DFT results

MgCaO2 [R-3m, rhombohedral] (under biaxial strain of -2% in the (11-20) plane) was studied in CHGNet 0.3.0 (machine-learned potential), where its volume equals 11.6 Å³/atom.
Within DFT-LDA, NbNi [R-3m, rhombohedral] is found to have a volume of 13.7 Å³/atom.
Ce3ZrO8 [C2/m, monoclinic] was studied in GGA-PBEsol, where its volume equals 12.5 Å³/atom.
NaAg3I4 [P-43m, cubic] (under biaxial strain of +1.5% in the (001) plane) was studied in HSE06@PBE, where its computed band gap equals 2.85 eV.